r²SCAN run on amorphous InGaZnO4 of low density (4.75 g/cm³), O atom (neighbours Ga at 1.83 Å (which has 4 O), Zn at 2.03 Å (4 O), In at 2.17 Å (5 O)), defect-free, quenched sample 7 (remark: not checked against measurements; a learned potential made the glass) finished: initial-state O 1s core-level binding energy shift relative to the O average in the defect-free film = 0.21 eV